rev-vdW-DF2 run on Hf2SSe2Te (Pm, no. 6) finished: DOS within ~0.4 eV of EF = 0.101 states/eV per atom
PET-OMat-S (machine-learned potential) run on IrCu (P-6m2), neutral Ir vacancy, 36-atom cell, Cu-rich finished: defect formation enthalpy ΔHf = 1.98 eV
r2SCANh run on K2TiF6 (P-3m1), (10-10) surface, 19.8 Å film finished: VBM depth below vacuum = 8.59 eV
AM05 run on anatase-type ZrO2 (I4_1/amd, no. 141) (remark: doubtful: it includes the strain energy of another functional's geometry) finished: ΔHf = -3.44 eV/atom [experiment: ZrO2 (phase not stated): formation enthalpy -259 kcal/mol (298 K)]
PBE+D3(BJ) run on SnPt2Se6 (C2/m, no. 12) finished: length of lattice vector a = 11.43 Å, cell length b = 3.765 Å, unit-cell edge length c = 10.26 Å, mass per unit volume = 7.962 g/cc, ⟨dNN⟩ = 2.538 Å, β (conventional cell) = 111.9 degrees
GGA-PBEsol run on SnGeSb2Te5 (Cm, no. 8), neutral tellurium monovacancy (site 4 of 5), simulation box of 36 atoms finished: mean radial displacement of the defect's first coordination shell (positive outward) = -0.087 Å, largest host-atom relaxation distance = 0.471 Å
rev-vdW-DF2 run on NbWMoReS8 (Pmm2, no. 25) finished: DOS within ~0.4 eV of EF = 0.418 states/eV per atom, energy of mixing ΔE_mix (reference states: W2MoReS8 and Nb2MoReS8, both in space group Pmm2) = -11.26 meV per atom
r2SCAN+rVV10 run on NiFe(11-20) surface (P-6m2, no. 187), 6.2 Å thin film finished: net magnetic moment μ = 1.87 μ_B/atom
HSEsol run on CuZnO2 (P-4m2, no. 115) finished: largest local spin magnetic moment μ_spin = 0.636 μ_B
PET-MAD-S 1.6 (machine-learned potential) run on In4As2NSb (Pm, no. 6) (remark: doubtful: the cell and its end members may not have kept one structure) finished: energy of mixing ΔE_mix (reference states: In4As3Sb and In4N3Sb, both in space group Pmm2) = 68.69 meV per atom
GGA-PBEsol run on rutile RuO2(100) surface, 8.9 Å thin film finished: DOS within ~0.2 eV of EF = 0.550 states/eV per atom
GGA-PBE run on ilmenite CdSnO3 finished: calculated Eg = 1.08 eV [experiment: band gap 3.07 eV (ilmenite)]
GGA-PBE run on FeCoNi (P2/m, no. 10) finished: average volume per atom = 11.3 Å3/atom
LDA (VWN) run on GaSb (I-4m2), (100) surface, 16.3 Å film (remark: doubtful: it includes the strain energy of another functional's geometry) finished: surface energy σ = 0.52 J/m²
GGA-PBE run on D019 Mg3Sn finished: lowest q = 0 optical phonon frequency ν_opt (minus sign if imaginary) = 77.00 cm⁻¹
MACE-MPA-0 (machine-learned potential) run on SrCaBa2Zr4O12 (I4/mmm, no. 139) finished: average volume per atom = 15.0 Å3/atom